DFT results

[r²SCAN+rVV10] polar orthorhombic Hf0.5Zr0.5O2 (space group Pca2_1) with 6.25% of the cations replaced by Zn and 6.25% by W, 0 GPa, one Hf14Zr14Zn2W2O64 quasirandom supercell, spatially uniform +P to −P switching, tetragonal pathway (remark: this method missed its lab check; real films switch at far lower fields): intrinsic switching field from the maximum slope of the energy path, forward = 7.7 MV/cm, intrinsic coercive field from the maximum slope of the switching path, backward = 11.4 MV/cm
[ωB97M-V//r²SCAN+rVV10] amorphous SiO2 at a free-OH density of 1.4 nm⁻², ligand transfer O* + SiF4 → O-SiF3* + F*, which hands F to a top Si atom (originally bonded to 4 O), surface area of 1.45 nm² per cell (remark: not checked against measurements; one patch of a glass that a learned potential made; the site is in a strained three-membered ring; the surface is metastable, as it has a lower form): adsorption energy before reaction (negative if bound) = -0.50 eV, energy change from the separated reactants to the product = -1.85 eV
[r²SCAN+rVV10] H-terminated Ge(100)-(2×1) (one H per dimer atom), etch step (*Ge)Ge(OH)3 + H2O(g) + NH3(g) → *GeH + Ge(OH)4(g) + NH3(g) (H2O breaking the last Ge-Ge back bond, with NH3 as the proton's relay; once the site has reacted with 2 H2O), simulation cell of 1.28 nm² (remark: its k-points omit Γ, so the gap may be too wide; may include the relief of strain in an etched pit): highest occupied orbital energy ε_HOMO of the slab relative to E_vac (post-step, any volatile product removed) = -4.94 eV, E_LUMO of the reacted slab (E_vac = 0, any gas product removed) = -3.44 eV
[r²SCAN molecular dynamics] bare Cu(100), one impact of a neutral 25 eV Ar atom, incident along the normal, on a line that passes 0.95 Å from Cu at the top and 1.75 Å from Cu at the top, slab at 0 K, depths below the host's highest atom, negative above it (remark: one trajectory, not a mean): potential energy change at 195.4 fs = 7.46 eV
[r²SCAN+rVV10] Si0.5Ge0.5(100)-(2×1), with one H on each dimer atom, etch step (*Si)2(*SiH)GeF + HF(g) → (*Si)2GeF2 + *SiH2 (HF breaking the Ge-Si dimer bond), at a site where one Ge atom starts bonded to F at 1.76, Si at 2.40, Si at 2.41, Si at 2.45 Å, 1.22 nm² cell (remark: this method missed its lab check on barriers; one random arrangement of the alloy): activation barrier relative to the adsorbed state = 1.64 eV
[DFT-HSE06] monoclinic HfO2, defect pair of titanium at the hafnium position and a fluorine interstitial, charge -2, spin 1/2, about C1 symmetry, nucleus: O with 1 Ti at 1.99 Å and 2 Hf at 2.01 to 2.02 Å, 1.99 Å from the atom with the most spin: atomic p spin population ρp (PAW sphere) = -0.001 electrons
[optB88-vdW//rev-vdW-DF2] splitting of surface-bound CH3CH2OH into surface-bound CH2CH2OH and H on the iridium (111) surface already carrying 1.9 ethylcyclopentadienyl ligands per square nanometer, in-plane cell area 1.61 nm² (remark: not checked against measurements): surface reaction energy ΔE, each adsorbate in its own cell = 0.12 eV
[TASK] interstitial H near the interface of ZrO2/SiO2 on Si(001), 0.7 Å into the amorphous SiO2 from interface 2, the first interface of SiO2 with ZrO2, bonded to 1 O at charge +1, bonded to 2 Zr at charge -1 (remark: one site in one model; shallow levels aren't counted; its depth differs with its charge): ground-state charge state in the p-type limit (EF at the Si VBM) = 1 e, charge state of lowest formation energy at the Si conduction band minimum = -1 e
[DFT-r2SCAN] Ag in Fm-3m, free-standing (111) nanofilm (thickness 1.19 nm), slab of 5 atomic layers, ordered O adlayer (6.9 atoms/nm²) on the top surface (remark: not checked against measurements; magnetic here, unlike the bulk, perhaps spuriously): E_ads per O atom (vs. ½ O2, negative = exothermic, ZPE excluded) = -0.09 eV
[HSE06-D3(BJ)//r²SCAN+rVV10] bare rutile TiO2(110), reaction Ti* + 4 iPrOH(g) → Ti vacancy holding 4 H + Ti(OiPr)4(g) at a top Ti atom (originally bonded to 5 O), 1.15 nm² cell (remark: r2SCAN+rVV10 missed its lab check on which materials etch; sensitive to the slab's thickness): ΔE_overall per atom removed = -0.81 eV
[DFT-r2SCAN] a Si dangling bond (backed by three C) with added O near the interface of nitrided SiO2 on the polar faces of 4H-SiC, 0.7 Å into the 4H-SiC from interface 1, the Si face, (0001), of 4H-SiC against nitrided SiO2 (remark: one site in one model; one charge is only metastable; a lower structure may be missing; the passivant also bonds to other atoms; a nearby site is lower; a lower state of another sort isn't counted; the same calculation in HSE06 missed its lab check): +1/0 trap level above the valence band edge of 4H-SiC = -0.69 eV, +1/-1 trap level above the valence band edge of 4H-SiC = -0.67 eV
[DFT-r2SCAN] oxygen interstitial in a-InGaZnO4, average over sites (remark: a learned potential made the glass; not checked against measurements; it may sooner change its charge at most sites; a lower hop is often missed): lowest single-hop barrier (charge 0, the O-O bond passes to another pair of O) = 0.93 eV
[PBEsol ΔSCF on r²SCAN+rVV10 geometries] clean C54-TiSi2(001), Cl atom (bonded to Ti of the surface) of reacted WCl5 (split into Cl4W (on Si and Ti) and Cl (on Ti)), coverage 0.64 × 10¹⁴ cm⁻² (remark: its lab check passed, but had no case like this; the thin slab distorts; the surface is metastable, as it has a lower form; other products may be lower): binding energy of the Cl 2p3/2 photoemission line (zero at the Fermi level, calibrated using one measured line) = 198.13 eV
[r²SCAN with HSE06 band edges] InAl3As4 in P-43m, Bi on In's site, an ordered alloy (remark: spin-orbit coupling matters here, and is left out): (2+/+) defect level above the top of the valence band = 0.48 eV, (2+/+) defect level below the bottom of the conduction band = 1.67 eV, (+/0) defect level above the top of the valence band = 1.01 eV, (+/0) defect level below the bottom of the conduction band = 1.14 eV
[r²SCAN+rVV10] a 5-layer stack of H-MoTe2 in AbA BcB CaC AbA CaC stacking, sites lettered from the bottom, anions in capitals (remark: not checked against measurements): theoretical band gap = 0.96 eV
[r²SCAN+rVV10] polar orthorhombic (Pca21) Hf0.5Zr0.5O2 with Cr on 12.5% of the cation sites and compensating vacancies on 3.12% of the O sites, no applied stress, one quasirandom Hf14Zr14Cr4O62 supercell, lowest-energy route found for polarity inversion of 32 f.u., path unconstrained (remark: not checked against measurements; the path passes a structure below both polar states; may not be the barrier out of the starting state; the saddle is unconfirmed): activation barrier for ferroelectric switching = 10.2 meV per formula unit